Simulation summary

single Cu adatom on Ge-substituted W(110) (Ge in 1/4 of the top layer) by r2SCAN+rVV10 (remark: this method missed its lab check on metal adatoms; the added element's arrangement is assumed) -> adsorption energy referenced to the isolated gas-phase atom (negative if bound) -3.626 eV
an extra Ni atom in organosilicate glass (SiCOH) with two methyl groups to three Si, charge 0, mean over cells' lowest sites by DFT-r2SCAN (remark: this method missed its lab check; the glass is a bond-switching model) -> NN distance around Ni 1.64 Å
clean TiN(100), reaction MoO2Cl2 → MoO2Cl* + Cl* at a full inhibitor layer of diethyl sulfide (bound by Et2S → C2H5S* + C2H5*; 2.2 per nm²), in-plane cell area 1.78 nm² by optB88-vdW//r2SCAN+rVV10 (remark: not checked against measurements) -> final-state energy with products adsorbed, relative to reactants at infinite separation -2.93 eV
amorphous 1:1:4 indium-gallium-zinc oxide, O atom (bonded to 1 In and 3 Zn; 3.95 Å from the defect) at interstitial H (charge -1; as a hydroxyl; nearest metals Zn at 2.4 Å, Zn at 2.5 Å, Ga at 2.5 Å, Ga at 2.8 Å and In at 3.2 Å) by HSE06 on r2SCAN geometries (remark: such values missed their lab check; a learned potential made the glass; it may ionize in a larger cell; metals trap two of the electrons, and in HSE06 such forms are almost never as stable as charge +1; includes a lasting rearrangement of the glass) -> ¹⁷O NMR quadrupolar coupling parameter C_Q -1.80 MHz
loss of a C atom from CNH* to the Al-terminated Al<sub>3</sub>Ti(110) surface, leaving NH* + C* by RPBE//rev-vdW-DF2 -> transition-state energy relative to the adsorbed reactant 0.66 eV
Cu (copper) (Fm-3m, #225), freestanding 1.43-nm-thick (100)-oriented thin film, thickness 8 ML, temperature 300 K, current direction [001] by PBEsol on rescaled r2SCAN geometries (remark: not checked against measurements) -> ballistic Landauer conductance per unit width at μ − E<sub>F</sub> = -0.2 eV 18.3 G₀/nm, ballistic Landauer conductance per unit width at μ − E<sub>F</sub> = -0.1 eV 18.6 G₀/nm, ballistic Landauer conductance per unit width at μ − E<sub>F</sub> = +0.1 eV 19.5 G₀/nm, ballistic Landauer conductance per unit width at μ − E<sub>F</sub> = +0.2 eV 19.8 G₀/nm
tetragonal (P42/nmc) Hf0.5Zr0.5O2 with Si on 9.38% of the cation sites, stress-free, one quasi-random Zr15Hf14Si3O64 cell by DFT (LDA) (remark: not checked against measurements; the tetragonal cell is distorted, and is tetragonal only on average) -> pseudocubic short-axis length 4.983 Å, intermediate edge length of the pseudocubic cell 4.993 Å, longest edge of the pseudocubic cell 5.148 Å
diamond cubic Si (Fd-3m), Zn on Si's site next to interstitial Cu, charge +1, spin 1, about C3v symmetry, nucleus: Si with 4 Si at 2.35 to 2.37 Å, 2.35 Å from the atom with the most spin, mean of 6 alike by PBEsol on HSE06 geometries (remark: the ground state is unsure; probably depends on the cell's size; the isotropic part lacks core polarization) -> Si-29 contact hyperfine constant -0.87 MHz, silicon-29 dipolar hyperfine coupling constant (A∥ − A<sub>iso</sub>)/2 -1.40 MHz
am-Al<sub>2</sub>O<sub>3</sub> with a surface OH concentration of 7.2 per nm², O atom (bonded to C, and to Al of the surface) of intact adsorbed butanal, coverage 0.90 × 10¹⁴ cm⁻² by r2SCAN ΔSCF on r2SCAN+rVV10 geometries (remark: one small patch, and a learned potential made the glass; the surface is metastable, as it has a lower form) -> O 1s initial-state shift vs. the substrate line 2.44 eV
aqueous cleavage of the Si-O bond of Si(OH)-O at a bridgehead of the cage Si(OSiH2O)3SiH (a cluster model of SiO2) by HF, 3 additional explicit H₂O, etchant at 1 mol L⁻¹, associative reaction path by LC-ωPBE-D3(BJ)/SMD//B3LYP-D4 (remark: this method missed its lab check; the change with temperature is unreliable) -> log10(k<sub>Eyring</sub>/s⁻¹) per bond at 80 °C with 1 mol/L etchant 2.5
interstitial vanadium inside the layer in free-standing monolayer 2H-WS2 by DFT-HSE06 (remark: the same atoms are lower as another defect; not checked against measurements) -> binding energy of the free neutral atom to the sheet (positive if bound) -0.99 eV
Lu-doped wurtzite AlN with Lu on 41.7% of cation sites, stress-free, single Al<sub>28</sub>Lu<sub>20</sub>N<sub>48</sub> special quasirandom structure, collective polarization reversal through the hexagonal-BN-like intermediate by DFT-PBEsol (remark: the same calculation in r2SCAN+rVV10 missed its lab check; real films switch at far lower fields) -> forward intrinsic coercive field (maximum-slope estimate from the switching path) 12.0 MV/cm, intrinsic coercive field for backward switching, from the steepest slope of the energy path 13.2 MV/cm
MgCl<sub>2</sub> (10-14) surface, reaction Mg(TMEDA)* + 2 Cl* → Mg vacancy + MgCl2(TMEDA)(g) (TMEDA = tetramethylethylenediamine) at a top Mg atom (originally bonded to 5 Cl), 1.56 nm² slab cell by HSE06-D3(BJ)//r2SCAN+rVV10 (remark: not checked against measurements) -> desorption energy of the volatile etch product 2.73 eV
SiHBr<sub>3</sub>_ad → SiHBr<sub>2</sub>_ad + Br_ad on TiSi<sub>2</sub>(021) (C49 phase, Si termination, axes b > c > a) by rev-vdW-DF2 (remark: this method missed its lab check; the saddle is mainly another motion than the bond's breaking; further bonds break past the saddle) -> transition-state energy relative to the adsorbed reactant 0.14 eV, E<sub>TS</sub> − E(gas-phase reactant) -0.28 eV
dissociative electron attachment to gas-phase RuCl<sub>2</sub> yielding RuCl⁻ + Cl by B2GP-PLYP-D3(BJ)//ωB97X-D3(BJ) (remark: not checked against measurements) -> thermochemical threshold E<sub>th</sub>(0 K) 2.52 eV
amorphous InGaZnO4 (cooled at 3 K/ps), O atom (neighbours Zn at 1.98 Å (which has 4 O), In at 2.08 Å (5 O), In at 2.13 Å (5 O), In at 2.54 Å (4 O); 3.09 Å from the defect) at an O vacancy (charge 0; the missing O was bonded to 3 In; nearest metals In at 1.9 Å, In at 2.0 Å, In at 2.1 Å, Zn at 2.9 Å and Ga at 3.4 Å) by DFT-r2SCAN (remark: such values missed their lab check; a learned potential made the glass) -> ¹⁷O NMR quadrupolar coupling parameter C_Q -2.83 MHz, EFG tensor asymmetry 0.60
Ru(0001) at full monolayer H* coverage on fcc sites, reaction HfCl4 → HfCl3* + Cl*, in-plane cell area 1.01 nm² by rev-vdW-DF2//r2SCAN+rVV10 (remark: not checked against measurements) -> annealed-surface reaction energy, separated reactants to adsorbed products -0.02 eV
LaF3(0001), reaction La* + 3 F* + 2 C2H6(g) → La vacancy + LaF(C2H5)2(g) + 2 HF(g) at a top La atom (originally bonded to 9 F), 1.33 nm² cell by ωB97M-V//r2SCAN+rVV10 (remark: r2SCAN+rVV10 missed its lab check on which materials etch) -> total reaction energy per atom removed 12.07 eV
SiH3(NMe2) adsorbed on fluorinated monoclinic HfO2(001), with 7.6 bridging F per nm², molecular adsorption, coverage 0.95 nm⁻² by r2SCAN+rVV10 (remark: one of several forms of this termination; the surface is metastable, as it has a lower form; at best metastable, as a reacted form is lower in r2SCAN+rVV10) -> Q<sub>Bader</sub>(adsorbate), net 0.12 e, shift in the local vacuum level above the surface upon adsorption -0.62 eV
half-Heusler MgPdSb (F-43m, #216), monocrystalline with (110) top facet, current flow along [1-10], zero surface specularity by r2SCAN + a Boltzmann size-effect model (remark: not checked against measurements; its bulk resistivity comes from a calculation that missed its lab check) -> film resistivity ρ at t = 5 nm, T = 295 K 18.7 μΩ·cm, film resistivity ρ at t = 10 nm, T = 295 K 14.8 μΩ·cm, film resistivity ρ at t = 20 nm, T = 295 K 12.6 μΩ·cm
loss of one H atom from adsorbed SiH<sub>2</sub> to the Mo(321) surface, leaving SiH* and H* by optB88-vdW//rev-vdW-DF2 (remark: the same calculation in rev-vdW-DF2 missed its lab check; the saddle is mainly another motion than the bond's breaking) -> transition-state energy relative to the adsorbed reactant 0.20 eV
clean RuAl(110), surface Al atom (bonded to 6 Ru and 2 Al, and to F of the adsorbate; 0.2 Å above the adsorbate-free surface's top heavy atom; one of 2 alike) beside intact adsorbed TiF4, coverage 1.00 × 10¹⁴ cm⁻² by PBEsol ΔSCF on r2SCAN+rVV10 geometries (remark: its lab check passed, but had no case like this) -> Al 2p3/2 BE shift from the substrate signal 0.71 eV
monolayer WSe<sub>2</sub> with an adsorbed Fe_4 cluster, lowest-lying isomer found, unreacted with the support by DFT-PBEsol (remark: the same calculation in r2SCAN+rVV10 missed its lab check) -> energy per atom to break the cluster up completely into isolated adatoms on the surface 1.06 eV, adatom detachment energy (one atom, final state an isolated adatom) 2.02 eV, excess energy per atom relative to the bulk metal 2.47 eV, E<sub>bind</sub> per atom, free-atom reference (positive = stable) 3.19 eV
wurtzite aluminium nitride (P6<sub>3</sub>mc, #186), Si-for-Al substitution, charge 0, spin 1/2, about Cs symmetry, nucleus: N with 4 Al at 1.87 to 1.88 Å, 3.52 Å from the atom with the most spin by r2SCAN on HSE06 geometries (remark: this charge is never the stable one) -> ¹⁴N nuclear quadrupole coupling constant -0.18 MHz, local spin population from Voronoi analysis 0.040 electrons